| compound | symmetry | functional | calculated smallest direct gap [eV] |
|---|---|---|---|
| ScAlO₃ | #74 | mBJ | 4.680 |